compound  symmetry  method  result
Bi2I3SbSr6  C2/m  r2SCAN+rVV10  nearest neighbours (Sr–Sb) 3.25 Å; nearest neighbours (Sr–Bi) 3.28 Å; nearest neighbours (Sr–I) 3.57 Å
AgO6PdPt2  Cmmm  r²SCAN  net moment 0.08 μB/atom